Computed values

[r2SCAN0] trigonal AlGa4BP6 (space group P3m1): calculated smallest direct gap = 2.287 eV
[HSE06] monoclinic VZr5 (space group C2/m): mean density of states in a window of roughly ±0.2 eV centred on E_F = 1.101 states/eV per atom
[SevenNet-l3i5+D3(BJ) (machine-learned potential)] rhombohedral HgCdSeTe (space group R3m), +3% biaxial strain in (0001), no Poisson relaxation: strain energy = 16.58 meV per atom, mean biaxial stress (tension positive) = 2.603 GPa
[HSE06] Au2CuSn (space group R3m): calculated E_gap = 0.00 eV